DFT results

DFT-PBE predicts that Zr2AlN (P63/mmc) (+1% biaxial strain in the (0001) plane) has a density of states within about 0.2 eV of the Fermi energy of 0.390 states/eV per atom, a strain energy of 2.645 meV/atom and a ⟨σ<sub>∥</sub>⟩ (tension positive) of 2.705 GPa.

DFT-PBE gives Al<sub>2</sub>CuAg (No. 8) (uniaxial [001] strain of +0.8%) a density of states within about 0.2 eV of the Fermi energy of 0.330 states/eV per atom, a ⟨v<sub>F</sub>⟩ of 9.875 10⁵ m/s, a strain energy of 0.331 meV/atom and a stress along the uniaxial loading direction (positive for tension) of 0.619 GPa.

DFT (LDA) predicts that Bi<sub>2</sub>Sn<sub>3</sub> (No. 224) (remark: doubtful: the k-mesh, or the interpolation on it, may be too coarse) has a density of states within about 0.2 eV of the Fermi energy of 0.314 states/eV per atom.

DFT-PBEsol predicts that Cd4Sb2O (I4/mmm) has a density of states within about 0.2 eV of the Fermi energy of 0.265 states/eV per atom.

DFT (LDA) gives NiPtGeSi (No. 31) (uniaxial [010] strain of +1.5%) a density of states within about 0.2 eV of the Fermi energy of 0.261 states/eV per atom, a strain energy of 1.464 meV/atom and a stress along the uniaxial loading direction (positive for tension) of 2.075 GPa.

WC predicts that Cu7Ni (Fm-3m) has a density of states within about 0.2 eV of the Fermi energy of 0.327 states/eV per atom.

rVV10 predicts that RuIr5 (C2/m) (-3.6% uniaxial strain along [001]) has a density of states within about 0.2 eV of the Fermi energy of 0.833 states/eV per atom.

DFT (LDA) predicts that MoZrCN (No. 156) has a density of states within about 0.2 eV of the Fermi energy of 0.751 states/eV per atom and a ⟨v<sub>F</sub>⟩ of 2.879 10⁵ m/s.